| crystal | space group | method | remark | SHC for spin along the spin-current direction (r2SCAN) [ħ/e S/cm] | r2SCAN SHC [ħ/e S/cm] |
|---|---|---|---|---|---|
| tetragonal CaGaN | P4/nmm, #129 | r2SCAN, intrinsic part, bands filled at 300 K | - | 7 | 1 |
| trigonal Ca2YSe3 | P-3m1, #164 | r2SCAN, intrinsic part, bands filled at 300 K | - | 0 | -3 |
| hexagonal Ta5N6 | P63/mcm, #193 | r2SCAN, intrinsic part, bands filled at 300 K | - | 84 | -187 |
| PdSbSe | P213 | r2SCAN, intrinsic part, bands filled at 300 K | - | 114 | 210 |
| cubic YPd3S4 | Pm-3n, #223 | r2SCAN, intrinsic part, bands filled at 300 K | - | 0 | -29 |
| monoclinic ScTa4C4 | C2/m, #12 | r2SCAN, intrinsic part, bands filled at 300 K | - | 351 | -481 |
| monoclinic Sb4As3S | Pm, #6 | r2SCAN, intrinsic part, bands filled at 300 K | - | 324 | 198 |
| orthorhombic Mo3NiB3 | Cmcm, #63 | r2SCAN, intrinsic part, bands filled at 300 K | - | 125 | -178 |
| orthorhombic Ca6Pt5 | Immm, #71 | r2SCAN, intrinsic part, bands filled at 300 K | - | 86 | 152 |
| hexagonal TiNiGa | P-62m, #189 | r2SCAN, intrinsic part, bands filled at 300 K | without its moments | 28 | 3 |
| rhombohedral Ta4C2N | R-3m, #166 | r2SCAN, intrinsic part, bands filled at 300 K | - | 135 | -754 |
| tetragonal Ni5SbTe2 | I4/mmm, #139 | r2SCAN, intrinsic part, bands filled at 300 K | - | 56 | -103 |
| 3R-Ta2CS2 | R-3m | r2SCAN, intrinsic part, bands filled at 300 K | - | 76 | -129 |
| Fe2P-type Pd2Si | - | r2SCAN, intrinsic part, bands filled at 300 K | - | 270 | -98 |
| Ti3AlC2 | P63/mmc | r2SCAN, intrinsic part, bands filled at 300 K | - | 92 | -128 |
| hexagonal LaPdHg | P-62m, #189 | r2SCAN, intrinsic part, bands filled at 300 K | - | 244 | 200 |
| Hf2ZrN2 | R-3m | r2SCAN, intrinsic part, bands filled at 300 K | - | 141 | -511 |
| ScTeS | Cmcm | r2SCAN, intrinsic part, bands filled at 300 K | - | 15 | 17 |
| HfAs | P63/mmc | r2SCAN, intrinsic part, bands filled at 300 K | - | 89 | -328 |
| rhombohedral Zr3Ta2C5 | R-3m, #166 | r2SCAN, intrinsic part, bands filled at 300 K | - | 27 | -73 |
| cubic MgPdTe | F-43m, #216 | r2SCAN, intrinsic part, bands filled at 300 K | - | 0 | 90 |
| orthorhombic TiTa4B6 | Cmmm, #65 | r2SCAN, intrinsic part, bands filled at 300 K | - | 147 | -957 |
| rhombohedral Bi2AsSe | R-3m, #166 | r2SCAN, intrinsic part, bands filled at 300 K | - | 46 | 278 |
| monoclinic Hf4Se | P2/c, #13 | r2SCAN, intrinsic part, bands filled at 300 K | - | 101 | -117 |